Crystal; Space group; Functional; Remark; Calculated energy gap [eV]
Pd2Ag; Immm; r2SCAN; -; 0.0
Ca3Ga2Ge3O12; Ia-3d; TASK; -; 5.0
CdBeS2; Pna21; DD-RSH-CAM with spin-orbit coupling; -; 4.1
La2Bi4O9; C2; DD-r²SCANH with spin-orbit coupling; -; 2.9
K2CoO2; P21/c; r²SCAN+U; -; 2.7
BaZrTe3; Pnma; HSE06; -; 0.3
BaHgIn; Imm2; r2SCAN; -; 0.0
Cu2GeSeS2; Cc; HSE06; -; 1.1
PrCuZn; Pnma; r2SCAN; 4f levels left out; 0.0
ordered Ga0.75Al0.25Se; P63mc; HSE06; -; 1.8
Sr2YFe2AlO7; Ima2; r²SCAN+U; -; 1.8
Tm4HgS2; Cmcm; r2SCAN; 4f levels left out; 0.0
RbEr2CuS4; Cmcm; an optimally tuned hybrid; 4f levels left out; 2.6
Cu2ZnSnTe3Se; P1; HSE06; -; 0.6
AlSiTe; R-3m; HSE06; -; 1.8
Mg2CdTe3; Cc; DD-RSH-CAM with spin-orbit coupling; -; 3.0